First-principles data

Al7IrPd8 (space group P1), two widely spaced dopants by GGA-PBEsol (remark: doubtful: the cell, or its vacuum, may be too small for this result) -> pairwise interaction energy ΔE_int (positive = repulsive) -0.296 eV
PtSe8SnV2 (space group C2/m), ultrathin sheet, 1-layer-thick film by HSE06+D3(BJ) -> net magnetic moment μ 0.17 μB/atom
CuInGa3 (space group P21/m) by r²SCAN -> shortest nearest-neighbor distance 2.472 Å
BaGe2Pd (space group R-3m), (11-20) surface, slab thickness = 12.8 Å by vdW-DF3-opt1 -> density of states within about 0.2 eV of the Fermi energy 0.461 states/eV per atom